We ran HSE on Rh3Co3Al2 (Pm) and found that its N(E) within ~0.4 eV of EF is 0.260 states/eV per atom, its spin polarization near the Fermi level is -14.21 % and its maximum local spin moment is 2.355 μ_B.
When a (001)-oriented cadmium metastannate surface (Pnma) (11.0 Å film) is calculated with HSE, the E_vac − E_VBM is 7.57 eV.
We ran HSE on Ba4Sn3TeS12 (Pm) and found that its strong-absorption edge at α = 10 × 10⁴ cm⁻¹ is 2.448 eV, its real refractive index (193 nm) is 2.463 and its k (193 nm) is 2.422.
When Cd4FeOSe4 (I-4) is calculated with GGA-PBEsol, the C13 is 55.83 GPa, the C33 is 74.93 GPa, the C44 is 22.41 GPa, the maximum local spin moment is 3.198 μ_B, the Hill-averaged Poisson ratio is 0.384 and the polycrystalline longitudinal sound velocity is 3.752 km s⁻¹.
When Lu_Y in Al2Cu3Y (Cmcm) (1 in 4) is calculated with vdW-DF2 (remark: doubtful: it includes the strain energy of another functional's geometry), the ΔE_sub is 0.38 eV.
When a neutral Ti vacancy in TiCuAl (P-6m2) (36-atom cell, from the pure elements) is calculated with PET-MAD-S 1.6 (machine-learned potential), the formation enthalpy is 2.33 eV.
We ran r²SCAN on a (010)-oriented lithium ozonide surface (Imm2) (5.0 Å film) (remark: doubtful) and found that its WF is 6.45 eV.
When BaSi2 (C2/m) is calculated with HSE (remark: doubtful: the average over energy may be far from the value at the Fermi level itself, and can even change the other way), the N(E) within ~0.4 eV of EF is 0.303 states/eV per atom.